Computed values

Compound; Space group; Method; Remark; Enthalpy of mixing ΔH_mix from the Cm end members GeSi₂C₂Sn and PbSi₂C₂Sn [meV per atom]
PbGeSi₄C₄Sn₂; Cm; GGA-PBEsol; doubtful: the cell and its end members may not have kept one structure; 7.110